Calculated properties

Q: What does r2SCAN+D3(BJ) give for a (11-20)-oriented surface of InAl2B2As5 in R3m (7.6 Å thick film)?
A: The E_vac − E_CBM is 4.26 eV.

Q: What does DFT (PBEsol) give for the (11-20) surface of Mg2STe in R3m (10.6 Å film)?
A: The E_vac − E_CBM is 3.41 eV.